Simulation summary

* Hf$_{3}$ZrS$_{5}$Se$_{3}$ (P3m1), Bi$_{Hf}$ defect (site 2 of 3), 1 out of 9: rVV10 energy of substitution 4.51 eV